Calculated properties

Compound, Symmetry, Method, Refractive index, n_max − n_min
chalcopyrite CdSiAs2, -, "r²SCAN, of the electrons alone, at long wavelengths", 3.365, 0.019
OsAsP, Pmn21, "r²SCAN, of the electrons alone, at long wavelengths", 4.130, 0.507
Cs2GeF6, Fm-3m, "r²SCAN, of the electrons alone, at long wavelengths", 1.420, 0.000
hexagonal CsNb3O12SeTe, "P63, No. 173", "r²SCAN, of the electrons alone, at long wavelengths", 2.034, 0.273
orthorhombic Ti3ThNa2O9, "Pnma, No. 62", "r²SCAN, of the electrons alone, at long wavelengths", 2.284, 0.112
monoclinic In2MgSe4, "P21/m, No. 11", "r²SCAN, of the electrons alone, at long wavelengths", 2.484, 0.189
monoclinic RbInO4H4, "C2, No. 5", "r²SCAN, of the electrons alone, at long wavelengths", 1.653, 0.017
Cs2LiAsO4, Cmc21, "r²SCAN, of the electrons alone, at long wavelengths", 1.659, 0.008
TlAlO2, Fd-3m, "r²SCAN, of the electrons alone, at long wavelengths", 2.210, 0.000
tetragonal SnMgP2, "P-4m2, No. 115", "r²SCAN, of the electrons alone", 2.904, 0.128
monoclinic Zr4Li6S11, "C2/m, No. 12", "r²SCAN, of the electrons alone, at long wavelengths", 2.605, 0.483
trigonal Na2SiO6, "P321, No. 150", "r²SCAN, of the electrons alone, at long wavelengths", 1.589, 0.337
rhombohedral CaGeO3, "R-3c, No. 167", "r²SCAN, of the electrons alone, at long wavelengths", 2.013, 0.025
orthorhombic Ti2NdNaO6, "Cmcm, No. 63", "r²SCAN, of the electrons alone, at long wavelengths", 2.404, 0.108
tetragonal PbLiSCl, "P4/mmm, No. 123", "r²SCAN, of the electrons alone, at long wavelengths", 2.843, 0.861
rhombohedral AgLaO2, "R-3m, No. 166", "r²SCAN, of the electrons alone, at long wavelengths", 2.116, 0.060